A C atom (bonded to 3 H and Pt; C-Pt 2.03 Å; one of 2 alike) of intact adsorbed Pt(MeCp)Me3 on bare β-Si3N4(0001) (coverage 0.67 per nm²) was studied in r2SCAN ΔSCF on r2SCAN+rVV10 geometries (remark: not checked against measurements; the surface is metastable, as it has a lower form; partly dissociated, with a bond stretched by over 18%; at best metastable, as a reacted form is lower), where its core-level C 1s binding-energy shift (relative to C bonded to 3 H and Pt in gaseous Pt(MeCp)Me3) equals 0.04 eV, its initial-state part of the C 1s shift (relative to C bonded to 3 H and Pt in gaseous Pt(MeCp)Me3) equals 1.25 eV and its final-state (screening) part of the C 1s shift (relative to C bonded to 3 H and Pt in gaseous Pt(MeCp)Me3) equals -1.21 eV.

Within r2SCAN ΔSCF on r2SCAN+rVV10 geometries, a C atom (bonded to H and 2 C, and to O of the surface) of intact adsorbed CpH on Ru(0001)-(2×2) with 0.25 ML of O in hcp sites (at a coverage of 0.99/nm²) (remark: not checked against measurements; a bond of the surface opens) is found to have a core-level C 1s binding-energy shift (relative to C bonded to H and 2 C in gaseous CpH, 1.35 and 1.49 Å from its heavy neighbours, after adding the adsorbate-free surface's work function) of 0.86 eV, an initial-state part of the C 1s shift (relative to C bonded to H and 2 C in gaseous CpH, 1.35 and 1.49 Å from its heavy neighbours, after adding the adsorbate-free surface's work function) of 2.92 eV and a final-state (screening) part of the C 1s shift (relative to C bonded to H and 2 C in gaseous CpH, 1.35 and 1.49 Å from its heavy neighbours, after adding the adsorbate-free surface's work function) of -2.06 eV.

Within HSE06 ΔSCF on r2SCAN+rVV10 geometries, a C atom (in C10H24N3W; bonded to 3 H and C; 2.3 Å above the adsorbate-free surface's top heavy atom; one of 3 alike) of the adsorbed product of the step O-H* + W(NtBu)2(NMe2)2 → O-W(NtBu)2(NMe2)* + HNMe2 on hydroxylated monoclinic HfO$_{2}$($\bar{1}$11) surface (2.3 terminal OH/nm², 2.3 bridging OH/nm²) (at a coverage of 0.76/nm²) (remark: not checked against measurements; the product may have lower forms) is found to have a core-level C 1s binding-energy shift (relative to C bonded to 3 H and C in gaseous W(NtBu)2(NMe2)2) of -0.54 eV.

A C atom (bonded to 4 Si at 1.81 to 1.90 Å; 2.6 Å from the defect's centre; 4.0 Å into the 4H-SiC from the interface at the Si face (0001) of 4H-SiC) at interstitial H (charge +1; 2.0 Å into the 4H-SiC from the interface at the Si face (0001) of 4H-SiC) in a stack of nitrided SiO$_{2}$ layer on the basal faces of 4H-SiC was studied in PBEsol ΔSCF on HSE06 geometries (remark: atoms' shifts narrowly missed their lab check; one small model of the interface), where its C 1s chemical shift relative to the same atom in the absence of the defect equals 0.65 eV, its initial-state component of the C 1s CLS vs. the same atom in the defect-free cell equals 0.69 eV and its final-state component of the C 1s CLS vs. the same atom in the defect-free cell equals -0.04 eV.

Within HSE06 ΔSCF on r2SCAN+rVV10 geometries, a C atom (bonded to 3 H and O) of intact adsorbed MeOH on clean GaN(10$\bar{1}$0) (at a coverage of 1.01/nm²) (remark: not checked against measurements; at best metastable, as a reacted form is lower) is found to have a C 1s XPS chemical shift from C bound to 3 H and one O in gaseous methanol of -0.30 eV.

A C atom (bonded to 3 H and N; one of 4 alike) of intact adsorbed Hf(NEtMe)4 on pristine (001) facet of C54-type TiSi$_{2}$ (at a coverage of 0.64/nm²) was studied in RPBE ΔSCF on r2SCAN+rVV10 geometries (remark: not checked against measurements; the thin slab distorts; the surface is metastable, as it has a lower form), where its core-level C 1s binding-energy shift (relative to C bonded to 3 H and N in gaseous Hf(NEtMe)4, a mean over 4 such atoms, after adding the adsorbate-free surface's work function) equals -1.50 eV.

Within PBEsol ΔSCF on r2SCAN+rVV10 geometries, a C atom (bonded to H, 2 C and Hf; one of 7 alike) of intact adsorbed Hf(MeCp)2Me(OMe) on bare Mo(110) slab (at a coverage of 0.65/nm²) (remark: not checked against measurements; partly dissociated, with a bond stretched by over 18%; at best metastable, as a reacted form is lower) is found to have a core-level C 1s binding-energy shift (relative to C bonded to H, 2 C and Hf in gaseous Hf(MeCp)2Me(OMe), a weighted mean over 8 such atoms, after adding the adsorbate-free surface's work function) of -0.36 eV.

A C atom (bonded to 2 F and C) of intact adsorbed hexafluorobutadiene on hydroxylated monoclinic ZrO$_{2}$ ($\bar{1}$11) facet with 4.5 μ-OH groups per nm² (at a coverage of 0.75/nm²) was studied in r2SCAN ΔSCF on r2SCAN+rVV10 geometries (remark: not checked against measurements), where its C 1s binding energy shift relative to C bonded to 2 F and C in gas-phase C$_{4}$F$_{6}$ equals -1.89 eV, its ΔBE_initial-state(C 1s) vs. C bonded to 2 F and C in C$_{4}$F$_{6}$(g) equals -0.75 eV and its C 1s final-state shift vs. C with 2 F and one C as nearest neighbors in C$_{4}$F$_{6}$ vapor equals -1.14 eV.